Computed values

crystal, case, theory, remark, result
gaseous BrCl, name: bromine monochloride, ωB97M-V without VV10//ωB97X-D3(BJ), -, dipole moment 0.53 D
gaseous Mo(OMe)4, -, PBE0-D3(BJ), a ground state's spin is unsure, dipole moment 0.01 D; HOMO energy -4.92 eV; calculated HOMO-LUMO gap 3.75 eV; zero-point energy 439.2 kJ/mol; standard entropy at 298 K 499 J/(mol K); harmonic wavenumber of the strongest infrared band 1139 cm-1
gaseous CH3OSi(OCH3)(SiH3)OCH3, -, ωB97X-D3(BJ), -, dipole moment 1.58 D
isolated neutral Ni–Te diatomic system, "lowest electronic state found, positive if the Te end is positive", scalar-relativistic r2SCAN, -, dipole moment (2.2 Å apart) -3.07 D